With r²SCAN, we obtain for Li2CuBr3 (space group Imm2) a volume of 24.1 Å³/atom.
With r²SCAN+U+rVV10, we obtain for ungemachite (K₃Na₈Fe(NO₃)₂(SO₄)₆·6H₂O) a magnetisation of 0.071 T.
With r²SCAN, we obtain for GdMo4C4 (space group I4/m) a band centre from the Fermi level (filled shells, C 2p) of -4.63 eV.
With r²SCAN+rVV10, we obtain for LiPbYCl₆ (space group P-31c, No. 163) a volume of 26.4 Å³/atom.
With HSE, we obtain for K₂H₂Po (space group C2/c, No. 15) a calculated band gap of 3.64 eV.
Calculations on SrAu₂Zn₉ (space group I4₁/amd, No. 141) with r²SCAN yield a calculated band gap of 0.00 eV.
Calculations on Sc₂Ru₃Zn (space group R-3m, No. 166) with r²SCAN yield a field gradient Vzz (Sc) of -0.90 ×10²¹ V/m², a field gradient's asymmetry (Sc) of 0.00, a quadrupole coupling size (Sc) of 4.80 MHz, a highest NQR line (Sc) of 1.03 MHz, a field gradient Vzz (Ru) of -4.88 ×10²¹ V/m² and a field gradient's asymmetry (Ru) of 0.75.
With r²SCAN, we obtain for Zr₂Ni₂SnSb (space group I-42d, No. 122) a plasma frequency of 3.39 eV, a rms Fermi velocity of 4.58 ×10⁵ m/s, a resistivity times mean free path of 20.0 ×10⁻¹⁶ Ω m², a lowest plasma frequency of 3.31 eV, a highest plasma frequency of 3.43 eV and a resistivity times mean free path along best axis of 19.6 ×10⁻¹⁶ Ω m².